First-principles data

| crystal | system | method | remark | log10 of the reverse rate constant in s⁻¹ at 300 °C, per site at unit coverages |
|---|---|---|---|---|
| SiH₃Cl(ads) → SiH₃(ads) + Cl(ads) on CoSi₂(111) (Si termination, Co precoverage 5.4 nm⁻²) | surface cell area 1.12 nm² | harmonic transition-state theory on r²SCAN+rVV10//rev-vdW-DF2 | the same calculation in rev-vdW-DF2 missed its lab check on clean surfaces' barriers; may include the slab's own magnetism; the barrier may be too low, as DFT didn't follow the whole path | 3.6 |
| the reaction MoCl5* + SiI3* → MoCl4* + SiClI3* on Si-terminated Mo5Si3(110) | - | harmonic transition-state theory on RPBE//rev-vdW-DF2 | a bond is so stretched that an adsorbate may be little more than its pieces; the saddle has no imaginary mode on a rigid slab; further bonds break past the saddle | -3.8 |
| SiH₃Cl* → SiH₃* + Cl* on TaSi₂(10-12), Si-terminated, 7.9 CH₃ nm⁻² precoverage | surface cell area 1.53 nm² | harmonic transition-state theory on rev-vdW-DF2 | this method missed its lab check on clean surfaces' barriers; the surface itself rearranges; the layer has a lower arrangement that the search missed; the barrier may be far too high, as the path may not begin at the reactant's lowest pose; the saddle has no imaginary mode on a rigid slab; further bonds break past the saddle | -1.7 |
| the reaction Si2H6* + F* → SiH3SiH2* + HF* on Ir(211) precovered with 12.8 F per nm² | 1.09 nm² cell | harmonic transition-state theory on r²SCAN+rVV10//rev-vdW-DF2 | the same calculation in rev-vdW-DF2 missed its lab check on clean surfaces' barriers; the layer rearranges into a higher form than its reference, and a lower one may exist; an adsorbed state may be short-lived; an adsorbate has partly split; an earlier saddle may be higher | -10.8 |